Within SevenNet-l3i5 (machine-learned potential), Cs$_2$PbF$_6$ (Fm$\bar{3}$m, cubic) is found to have a longitudinal speed of sound in a polycrystal of 2.054 km/s, a transverse speed of sound in a polycrystal of 1.010 km/s and an elastic Debye temperature of 118.2 K.